First-principles data

amorphous Si2N2O with 1.7 NH2, 3.4 OH and 3.4 NH per nm², etch step (*N)(*O)2Si(NH2) + H2O(g) → (*O)2Si(NH2)(OH) + *NH (H2O breaking the Si-N back bond), at the Si that starts bonded to O at 1.63, O at 1.64, N at 1.71 and N at 1.72 Å, whose 1.72 Å bond breaks, 1.18 nm² cell
functional: r2SCAN+rVV10
remark: its edge-sharing tetrahedra may be unusually reactive; one patch of a glass that a learned potential made; one site of one small amorphous model; the surface is metastable, as it has a lower form
length of the new silicon–oxygen bond in the reaction product: 1.67 Å
length of the new nitrogen–hydrogen bond in the reaction product: 1.01 Å